Q: What does r2SCAN+rVV10 give for Ge2BiGaTe5 (P3m1, #156) (ε_[1-100] = +2%, uniaxial)?
A: The lattice constant a is 4.211 Å, the lattice constant c is 17.51 Å and the density is 6.668 g/cm³.

Q: What does DFT-r2SCAN give for Sc2AuSn (F-43m, #216)?
A: The density of states within about 0.2 eV of the Fermi level is 1.846 states/eV per atom and the mean Fermi velocity is 1.470 10⁵ m/s.

Task: estimate the DFT (LDA) result for CdI2-type HfSe2.
Answer: lowest optical phonon at the zone centre (negative if imaginary) 93.80 cm⁻¹

Task: estimate the PBE+D3(BJ) result for KYTiTaO6 (P4mm, #99).
Answer: volume 12.4 Å³/atom

Q: What does DFT-PBE give for Co5PdNi (Cm, #8) (+1% (001) biaxial strain)?
A: The volume is 11.7 Å³/atom.

Q: What does DFT-PBE give for MnP-type CrP (Pnma, #62)?
A: The longest distance from Cr to its first shell of neighbours is 2.413 Å.

Task: estimate the GW (G0W0@PBE) result for Sr2HfSnO6 (Fm-3m, #225).
Answer: calculated band gap 5.32 eV

Q: What does DFT-PBE give for Ba3CdP2O (P4/mmm, #123) (remark: without LO-TO splitting)?
A: The highest zone-center phonon is 353 cm-1.